Simulation summary

We ran LDA on Mo at the Σ11 (113)[1-10] symmetric tilt grain boundary in fcc Cu (substituting for Cu, 1.18 solute atoms per nm²) (remark: the functionals differ on the solute's moment) and found that its magnetic moment of the Mo solute is 0.00 μB.